With ωB97M-V//r2SCAN+rVV10, we obtain for N2 on the bare (111) surface of bixbyite In2O3 (0.56 intact molecules per nm²) a ΔE_ads (negative means binding) of -0.24 eV.

Calculations on an O atom (neighbours Ga at 1.85 Å (which has 4 O), Ga at 1.91 Å (4 O), Ga at 1.96 Å (4 O); 2.23 Å from the defect) at an O vacancy (charge +2; the missing O was bonded to 3 Ga; nearest metals Ga at 1.8 Å, Ga at 2.3 Å, Ga at 2.4 Å, Ga at 2.5 Å and In at 3.5 Å) in a-InGaO (In:Ga = 1:5) with r²SCAN (remark: not checked against measurements; a learned potential made the glass; without the cell's charged background, about 0.2 eV higher per unit of positive charge; with the core hole its sign may differ) yield an initial-state contribution to the O 1s binding energy shift from the average over O atoms in the defect-free film of 1.14 eV and a change in the atom's initial-state O 1s binding energy on introducing the defect of 1.21 eV.

Calculations on the band of the skeletal bend at CH bonded to two C and Ru (mixed with the antisymmetric Ru-C stretch of CH bonded to two C and Ru; one mode per cell) at the reacting site after the step O-H* + Ru(EtCp)2 → O-Ru(EtCp)* + EtCpH on α-Al2O3(0001) (hydroxylated, bridging OH: 15.3 nm⁻²) (simulation cell of 1.4 nm²) with GGA-PBEsol (remark: not checked against measurements; the product may have lower forms; rough, from few k-points) yield an infrared band strength per cell, summed over the two in-plane axes of 6.0 km/mol.

With transition-state theory on RPBE with r2SCAN+rVV10's prefactor, we obtain for a single Ir adatom on Ir(110)-(1×2), with missing rows (remark: the same calculation in r2SCAN+rVV10 missed its lab check on barriers; the prefactor is assumed, and may be tenfold off) a Γ_hop per path in the second easiest direction at 25 °C of 1e-09 s⁻¹, a Γ_hop per path in the second easiest direction at 100 °C of 1.8e-05 s⁻¹, a Γ_hop per path in the second easiest direction at 250 °C of 1.2 s⁻¹ and a Γ_hop per path in the second easiest direction at 400 °C of 590 s⁻¹.

Calculations on gaseous Ir(SiH3)2(hfac)(CO)2 (hfac: hexafluoroacetylacetonate) with ωB97X-D3(BJ) yield a permanent electric dipole moment (μ) of 1.91 D.

With ωB97M-V//ωB97X-D3(BJ), we obtain for the entrance-channel complex of the gas-phase RhH(PF3)4 + CH3 → Rh(PF3)4 + CH4 abstraction (spin doublet) (remark: not checked against measurements) an enthalpy minus the summed enthalpies of the isolated reactants, all at 298 K of -8.4 kJ/mol.

With rev-vdW-DF2 on r2SCAN+rVV10 geometries, we obtain for one He atom on free-standing 1H-MoSe2 monolayer doped with one O on an upper-face Se site (remark: r2SCAN+rVV10 missed its lab check on the few such cases measured; partly strain, at r2SCAN+rVV10's lattice constant) an energy at the top of the permeation barrier, measured from the gas-phase level of 4.75 eV and a penetration barrier from the upper-side physisorption minimum of 4.79 eV.

With PBEsol on HSE06 geometries, we obtain for Zn on Al's site next to interstitial H in wurtzite AlN in P63mc (charge +1, spin 1/2, about Cs symmetry, nucleus: Zn with 1 H at 1.85 Å, 3 N at 1.89 to 2.04 Å and 2 Al at 2.62 to 2.63 Å, part of the defect, 2.04 Å from the atom with the most spin) a ⁶⁷Zn quadrupolar coupling constant CQ of -41.2 MHz and a net unpaired spin inside the atomic Voronoi polyhedron of 0.060 electrons.